Simulation summary

Task: estimate the rVV10 result for WZnSe4 (C2/c).
Answer: shortest Se–neighbor distance in the first coordination shell 2.388 Å and distance from selenium to the furthest atom in its first coordination sphere 2.775 Å

Q: What does HSE06 give for GaInAg2Se2Te2 (C2)?
A: The shortest Se–neighbor distance in the first coordination shell is 2.445 Å and the distance from selenium to the furthest atom in its first coordination sphere is 2.740 Å.

Task: estimate the r2SCAN result for HgSb2Se2Cl2 (C2/m).
Answer: shortest Se–neighbor distance in the first coordination shell 2.642 Å and distance from selenium to the furthest atom in its first coordination sphere 2.787 Å

Task: estimate the r2SCAN result for HgZn2Se2Te (Cm).
Answer: shortest Se–neighbor distance in the first coordination shell 2.458 Å and distance from selenium to the furthest atom in its first coordination sphere 2.626 Å

Q: What does r2SCAN+rVV10 give for Ge3S5Se (Cm)?
A: The shortest Se–neighbor distance in the first coordination shell is 2.509 Å and the distance from selenium to the furthest atom in its first coordination sphere is 2.528 Å.